First-principles data

HSE06 on r2SCAN geometries predicts that a Zn atom (neighbours O at 2.04, 2.12, 2.24 and 2.25 Å; H at 1.64 Å; nearest metal Ga at 2.92 Å; 1.64 Å from the defect) at interstitial H (charge -1; as H on metal; nearest metals Zn at 1.6 Å, Ga at 2.0 Å, Zn at 3.0 Å, Zn at 3.1 Å and In at 3.2 Å) in low-density a-InGaZnO4 model with ρ = 5.53 g·cm⁻³ (remark: such values missed their lab check; a learned potential made the glass; usually not the lowest form at this charge) has a quadrupole coupling C_Q of ⁶⁷Zn of -23.8 MHz and a field-gradient asymmetry η of 0.30.